First-principles data

Crystal	Symmetry	Method	Volume [Å³/atom]
CuSbSeTe	P3m1	SevenNet-l3i5 (machine-learned potential)	27